compound; system; theory; remark; result
a-In–Ga–Zn–O with cation ratio In:Ga:Zn = 1:3:2; "O atom (neighbours Ga at 1.94 Å (which has 4 O), Zn at 1.98 Å (4 O), Ga at 1.99 Å (6 O); 2.19 Å from the defect) at an O vacancy (charge 0; the missing O was bonded to 3 Ga; nearest metals Ga at 1.6 Å, Ga at 2.5 Å, Zn at 2.6 Å, Ga at 2.6 Å and Ga at 3.3 Å)"; r²SCAN with a full core hole; "such values missed their lab check; a learned potential made the glass"; "O K-edge onset energy relative to that of the same atom in the defect-free cell 0.39 eV; O K-edge absorption centroid shift relative to the same atom without the defect 0.00 eV"
amorphous In-Zn mixed oxide with a molar In-to-Zn ratio of 1:3; "O atom (neighbours Zn at 1.87 Å (which has 3 O), Zn at 2.02 Å (4 O), Zn at 2.08 Å (4 O), In at 2.26 Å (5 O); 1.49 Å from the defect) at an O vacancy (charge +2; the missing O was bonded to 1 In and 3 Zn; nearest metals Zn at 2.1 Å, Zn at 2.1 Å, In at 2.5 Å, Zn at 2.8 Å and In at 3.3 Å)"; r²SCAN with half a core hole; "such values missed their lab check; a learned potential made the glass"; "O K-edge onset energy relative to that of the same atom in the defect-free cell 0.40 eV; O K-edge absorption centroid shift relative to the same atom without the defect 0.14 eV"
amorphous Ga-Zn mixed oxide with a molar Ga-to-Zn ratio of 1:2; "O atom (neighbours Ga at 1.81 Å (which has 3 O), Ga at 1.85 Å (4 O), Zn at 1.92 Å (3 O); 2.54 Å from the defect) at an O vacancy (charge 0; the missing O was bonded to 3 Ga and 1 Zn; nearest metals Ga at 1.6 Å, Ga at 1.7 Å, Ga at 2.1 Å, Zn at 2.4 Å and Ga at 3.1 Å)"; r²SCAN with a full core hole; "such values missed their lab check; a learned potential made the glass"; "O K-edge onset energy relative to that of the same atom in the defect-free cell -0.61 eV; O K-edge absorption centroid shift relative to the same atom without the defect -0.04 eV"
a-In–Ga–Zn–O with cation ratio In:Ga:Zn = 1:2:1; "O atom (neighbours Ga at 1.75 Å (which has 3 O), Zn at 1.98 Å (4 O), In at 2.25 Å (6 O); 3.41 Å from the defect) at an O vacancy (charge +2; the missing O was bonded to 2 In and 1 Ga; nearest metals Ga at 2.4 Å, In at 2.4 Å, In at 2.4 Å, Zn at 3.0 Å and In at 3.6 Å)"; r²SCAN with a full core hole; "such values missed their lab check; a learned potential made the glass"; "O K-edge onset energy relative to that of the same atom in the defect-free cell -1.73 eV; O K-edge absorption centroid shift relative to the same atom without the defect 0.05 eV"
amorphous In-Zn oxide (In:Zn = 2:1); "O atom (of a hydroxyl; neighbours Zn at 1.99 Å (which has 4 O), In at 2.15 Å (5 O), Zn at 2.32 Å (5 O); H at 0.987 Å; 0.99 Å from the defect) at interstitial H (charge +1; as a hydroxyl; nearest metals Zn at 2.3 Å, Zn at 2.4 Å, In at 2.7 Å, Zn at 2.9 Å and In at 2.9 Å)"; r²SCAN with half a core hole; "such values missed their lab check; a learned potential made the glass"; "O K-edge onset energy relative to that of the same atom in the defect-free cell 2.20 eV; O K-edge absorption centroid shift relative to the same atom without the defect 1.36 eV"
a-In–Ga–Zn–O with cation ratio In:Ga:Zn = 3:2:1; "O atom (neighbours Ga at 1.90 Å (which has 5 O), Zn at 1.93 Å (4 O), Zn at 1.97 Å (5 O), In at 2.64 Å (5 O); 2.66 Å from the defect) at an O vacancy (charge +2; the missing O was bonded to 2 In, 1 Ga and 1 Zn; nearest metals In at 2.4 Å, In at 2.5 Å, Ga at 2.6 Å, Zn at 2.9 Å and Zn at 3.0 Å)"; r²SCAN with a full core hole; "such values missed their lab check; a learned potential made the glass"; "O K-edge onset energy relative to that of the same atom in the defect-free cell -0.49 eV; O K-edge absorption centroid shift relative to the same atom without the defect -0.06 eV"
amorphous Ga-Zn mixed oxide with a molar Ga-to-Zn ratio of 1:5; O atom (of those within 4 Å) whose 1s level changes most at an O vacancy (charge +2); r²SCAN with half a core hole; "such values missed their lab check; a learned potential made the glass; some sites include a lasting rearrangement of the glass"; "maximum signed shift among 29 sites of the O K-edge NEXAFS onset from that of the same atom in the defect-free cell 0.36 eV; 1σ(ΔE_onset) for O K-edge absorption over 29 sites 0.34 eV; avg. O K-edge XAS ΔE_onset (5 sites bonded to 1 Ga + 2 Zn, ref. same atom without defect) -0.33 eV; avg. O K-edge XAS ΔE_onset (12 sites bonded to 1 Ga + 3 Zn, ref. same atom without defect) -0.29 eV; mean O K-edge threshold shift with respect to the defect-free structure at the same site, 3 sites bonded to 3 Zn -0.43 eV; mean O K-edge threshold shift with respect to the defect-free structure at the same site, 7 sites bonded to 4 Zn -0.05 eV"
amorphous In-Ga mixed oxide with a molar In-to-Ga ratio of 2:1; "O atom (of a hydroxyl; neighbours Ga at 1.91 Å (which has 5 O), In at 2.32 Å (6 O); H at 0.973 Å; 0.97 Å from the defect) at interstitial H (charge +1; as a hydroxyl; nearest metals Ga at 2.4 Å, In at 2.7 Å, Ga at 2.8 Å, Ga at 3.0 Å and In at 3.2 Å)"; r²SCAN with half a core hole; "such values missed their lab check; a learned potential made the glass"; "O K-edge onset energy relative to that of the same atom in the defect-free cell 1.70 eV; O K-edge absorption centroid shift relative to the same atom without the defect 0.98 eV"
a-In–Ga–Zn–O with cation ratio In:Ga:Zn = 2:3:1; "O atom (neighbours Ga at 1.82 Å (which has 4 O), In at 2.05 Å (5 O), In at 2.15 Å (6 O); 1.91 Å from the defect) at an O vacancy (charge +2; the missing O was bonded to 2 In, 1 Ga and 1 Zn; nearest metals In at 2.3 Å, In at 2.6 Å, Zn at 2.7 Å, Ga at 2.7 Å and In at 3.4 Å)"; r²SCAN with a full core hole; "such values missed their lab check; a learned potential made the glass"; "O K-edge onset energy relative to that of the same atom in the defect-free cell 0.44 eV; O K-edge absorption centroid shift relative to the same atom without the defect 0.16 eV"
amorphous In-Zn oxide (In:Zn = 1:2); "O atom (neighbours Zn at 1.92 Å (which has 4 O), Zn at 1.95 Å (4 O), In at 2.09 Å (6 O); 3.96 Å from the defect) at an O vacancy (charge 0; the missing O was bonded to 2 In and 2 Zn; nearest metals In at 1.5 Å, Zn at 1.9 Å, In at 2.6 Å, Zn at 3.0 Å and Zn at 3.0 Å)"; r²SCAN with a full core hole; "such values missed their lab check; a learned potential made the glass"; "O K-edge onset energy relative to that of the same atom in the defect-free cell -0.09 eV; O K-edge absorption centroid shift relative to the same atom without the defect 0.10 eV"
amorphous In-Zn oxide (In:Zn = 1:5); O atom (of those within 4 Å) whose 1s level changes most at an O vacancy (charge 0); r²SCAN with half a core hole; "such values missed their lab check; a learned potential made the glass; some sites may ionize in a larger cell; some sites include a lasting rearrangement of the glass"; "O K-edge XANES onset energy shift with respect to the same atom in the defect-free host, 24-site average -0.34 eV; defect-induced shift of the O K-edge XAS onset for the same atom (lowest of 24 sites) -1.07 eV; maximum signed shift among 24 sites of the O K-edge NEXAFS onset from that of the same atom in the defect-free cell 0.35 eV; 1σ(ΔE_onset) for O K-edge absorption over 24 sites 0.34 eV; avg. O K-edge XAS ΔE_onset (9 sites bonded to 1 In + 3 Zn, ref. same atom without defect) -0.32 eV; mean O K-edge threshold shift with respect to the defect-free structure at the same site, 8 sites bonded to 4 Zn -0.24 eV"
amorphous In-Ga mixed oxide with a molar In-to-Ga ratio of 1:1; "O atom (neighbours Ga at 1.92 Å (which has 5 O), In at 2.11 Å (5 O), In at 2.23 Å (6 O), In at 2.40 Å (4 O); 2.73 Å from the defect) at an O vacancy (charge 0; the missing O was bonded to 2 In and 1 Ga; nearest metals Ga at 1.6 Å, In at 2.0 Å, In at 2.3 Å, In at 3.6 Å and In at 3.7 Å)"; LAK with a full core hole on r²SCAN geometries; "such values missed their lab check; a learned potential made the glass"; "O K-edge onset energy relative to that of the same atom in the defect-free cell -0.57 eV; O K-edge absorption centroid shift relative to the same atom without the defect -0.02 eV"
amorphous In-Ga-Zn oxide (In:Ga:Zn = 2:1:3); "O atom (neighbours Zn at 1.94 Å (which has 3 O), Zn at 1.97 Å (3 O), Zn at 2.01 Å (4 O), Zn at 2.06 Å (4 O); 3.24 Å from the defect) at an O vacancy (charge 0; the missing O was bonded to 2 In and 2 Zn; nearest metals In at 1.3 Å, Zn at 2.1 Å, In at 2.4 Å, Zn at 3.1 Å and Zn at 3.1 Å)"; LAK with a full core hole on r²SCAN geometries; "such values missed their lab check; a learned potential made the glass"; "O K-edge onset energy relative to that of the same atom in the defect-free cell -0.23 eV; O K-edge absorption centroid shift relative to the same atom without the defect 0.13 eV"
amorphous InGaZnO4 of low density (5.24 g/cm³); "O atom (of a hydroxyl; neighbours Ga at 1.96 Å (which has 4 O), Zn at 2.04 Å (5 O), In at 2.52 Å (6 O); H at 0.984 Å; 0.98 Å from the defect) at interstitial H (charge +1; as a hydroxyl; nearest metals Ga at 2.4 Å, Zn at 2.5 Å, In at 2.9 Å, Zn at 2.9 Å and Zn at 3.0 Å)"; r²SCAN with half a core hole; "such values missed their lab check; a learned potential made the glass; includes a lasting rearrangement of the glass"; "O K-edge onset energy relative to that of the same atom in the defect-free cell 1.82 eV; O K-edge absorption centroid shift relative to the same atom without the defect 1.18 eV"
a-Ga2O3; "O atom (neighbours Ga at 1.86 Å (which has 4 O), Ga at 1.87 Å (4 O), Ga at 1.92 Å (4 O); 2.07 Å from the defect) at an O vacancy (charge +2; the missing O was bonded to 3 Ga; nearest metals Ga at 2.1 Å, Ga at 2.2 Å, Ga at 3.0 Å, Ga at 3.1 Å and Ga at 3.3 Å)"; r²SCAN with half a core hole; "such values missed their lab check; a learned potential made the glass"; "O K-edge onset energy relative to that of the same atom in the defect-free cell 0.48 eV; O K-edge absorption centroid shift relative to the same atom without the defect -0.24 eV"
amorphous In-Zn mixed oxide with a molar In-to-Zn ratio of 1:1; "O atom (neighbours Zn at 1.91 Å (which has 4 O), Zn at 2.00 Å (4 O), Zn at 2.01 Å (4 O), In at 2.13 Å (4 O); 2.89 Å from the defect) at an O vacancy (charge 0; the missing O was bonded to 1 In and 2 Zn; nearest metals Zn at 1.4 Å, Zn at 1.7 Å, In at 1.9 Å, Zn at 3.4 Å and Zn at 3.5 Å)"; r²SCAN with a full core hole; "such values missed their lab check; a learned potential made the glass"; "O K-edge onset energy relative to that of the same atom in the defect-free cell 0.02 eV; O K-edge absorption centroid shift relative to the same atom without the defect -0.04 eV"
amorphous In-Zn mixed oxide with a molar In-to-Zn ratio of 5:1; "O atom (neighbours Zn at 2.06 Å (which has 4 O), In at 2.17 Å (5 O), In at 2.22 Å (6 O), In at 2.33 Å (5 O); 2.49 Å from the defect) at an O vacancy (charge 0; the missing O was bonded to 3 In and 1 Zn; nearest metals In at 2.1 Å, Zn at 2.1 Å, In at 2.1 Å, In at 2.4 Å and In at 3.8 Å)"; r²SCAN with a full core hole; "such values missed their lab check; a learned potential made the glass; it may ionize in a larger cell"; "O K-edge onset energy relative to that of the same atom in the defect-free cell -0.19 eV; O K-edge absorption centroid shift relative to the same atom without the defect -0.41 eV"
amorphous In-Ga-Zn oxide (In:Ga:Zn = 5:1:3); "O atom (neighbours Ga at 1.81 Å (which has 4 O), In at 2.10 Å (6 O), In at 2.27 Å (5 O); 3.37 Å from the defect) at an O vacancy (charge 0; the missing O was bonded to 4 In; nearest metals In at 1.8 Å, In at 1.9 Å, In at 1.9 Å, In at 3.6 Å and In at 3.7 Å)"; r²SCAN with half a core hole; "such values missed their lab check; a learned potential made the glass"; "O K-edge onset energy relative to that of the same atom in the defect-free cell 0.13 eV; O K-edge absorption centroid shift relative to the same atom without the defect 0.27 eV"
a-In–Ga–Zn–O with cation ratio In:Ga:Zn = 1:3:6; "O atom (neighbours Zn at 2.04 Å (which has 5 O), Zn at 2.07 Å (4 O), In at 2.08 Å (5 O), Zn at 2.15 Å (4 O); 2.41 Å from the defect) at an O vacancy (charge +2; the missing O was bonded to 1 In and 3 Zn; nearest metals Zn at 2.2 Å, Zn at 2.2 Å, Zn at 2.3 Å, In at 2.4 Å and Zn at 3.0 Å)"; r²SCAN with a full core hole; "such values missed their lab check; a learned potential made the glass; includes a lasting rearrangement of the glass"; "O K-edge onset energy relative to that of the same atom in the defect-free cell -0.10 eV; O K-edge absorption centroid shift relative to the same atom without the defect 0.24 eV"
a-In–Ga–Zn–O with cation ratio In:Ga:Zn = 2:1:2; "O atom (of a hydroxyl; neighbours Zn at 2.03 Å (which has 5 O), Zn at 2.20 Å (4 O), In at 2.28 Å (5 O); H at 0.968 Å; 0.97 Å from the defect) at interstitial H (charge +1; as a hydroxyl; nearest metals Zn at 2.5 Å, Zn at 2.6 Å, In at 2.8 Å, In at 2.8 Å and In at 3.2 Å)"; r²SCAN with half a core hole; "such values missed their lab check; a learned potential made the glass; includes a lasting rearrangement of the glass"; "O K-edge onset energy relative to that of the same atom in the defect-free cell 1.31 eV; O K-edge absorption centroid shift relative to the same atom without the defect 1.04 eV"
amorphous In-Ga mixed oxide with a molar In-to-Ga ratio of 3:1; "O atom (neighbours Ga at 1.86 Å (which has 4 O), In at 2.05 Å (4 O), In at 2.37 Å (6 O); 2.42 Å from the defect) at an O vacancy (charge 0; the missing O was bonded to 2 In and 1 Ga; nearest metals In at 1.6 Å, Ga at 1.6 Å, In at 2.3 Å, In at 3.2 Å and Ga at 3.5 Å)"; r²SCAN with a full core hole; "such values missed their lab check; a learned potential made the glass"; "O K-edge onset energy relative to that of the same atom in the defect-free cell -0.62 eV; O K-edge absorption centroid shift relative to the same atom without the defect -0.04 eV"
amorphous Ga-Zn mixed oxide with a molar Ga-to-Zn ratio of 5:1; "O atom (neighbours Ga at 1.87 Å (which has 4 O), Ga at 1.87 Å (4 O), Zn at 1.97 Å (4 O); 2.53 Å from the defect) at an O vacancy (charge 0; the missing O was bonded to 2 Ga and 1 Zn; nearest metals Ga at 1.4 Å, Ga at 1.6 Å, Zn at 2.3 Å, Ga at 2.8 Å and Ga at 3.2 Å)"; r²SCAN with a full core hole; "such values missed their lab check; a learned potential made the glass"; "O K-edge onset energy relative to that of the same atom in the defect-free cell 0.26 eV; O K-edge absorption centroid shift relative to the same atom without the defect -0.28 eV"
a-In–Ga–Zn–O with cation ratio In:Ga:Zn = 1:4:1; "O atom (neighbours Ga at 1.81 Å (which has 4 O), Zn at 1.92 Å (4 O), Zn at 1.97 Å (4 O); 2.63 Å from the defect) at an O vacancy (charge +2; the missing O was bonded to 2 Ga and 2 Zn; nearest metals Ga at 2.0 Å, Zn at 2.4 Å, Ga at 2.8 Å, Zn at 2.9 Å and Zn at 3.3 Å)"; r²SCAN with a full core hole; "such values missed their lab check; a learned potential made the glass"; "O K-edge onset energy relative to that of the same atom in the defect-free cell -0.03 eV; O K-edge absorption centroid shift relative to the same atom without the defect -0.05 eV"
amorphous Ga-Zn mixed oxide with a molar Ga-to-Zn ratio of 1:1; "O atom (neighbours Ga at 1.93 Å (which has 4 O), Ga at 1.94 Å (4 O), Ga at 1.97 Å (4 O), Zn at 2.20 Å (4 O); 1.89 Å from the defect) at an O vacancy (charge +2; the missing O was bonded to 2 Ga and 1 Zn; nearest metals Ga at 1.7 Å, Ga at 2.0 Å, Zn at 2.3 Å, Ga at 2.6 Å and Ga at 2.7 Å)"; r²SCAN with half a core hole; "such values missed their lab check; a learned potential made the glass"; "O K-edge onset energy relative to that of the same atom in the defect-free cell 0.11 eV; O K-edge absorption centroid shift relative to the same atom without the defect -0.48 eV"